Calculated properties

[HSE06-D3(BJ)//r2SCAN+rVV10] m-HfO2(-111) with surface hydroxyls present as bridging OH (2.3 nm⁻²) and terminal OH (2.3 nm⁻²), reaction Ru(tmm)(CO)3 → Ru(tmm)(CO)2* + CO (Ru(tmm)(CO)3 = tricarbonyl(trimethylenemethane)ruthenium), slab cell with a surface area of 1.31 nm² (remark: not checked against measurements): energy change of reaction from isolated reactants to adsorbed products = 0.22 eV, reaction energy including product desorption, relative to the separated reactants = 0.42 eV, byproduct desorption energy, E_des = 0.20 eV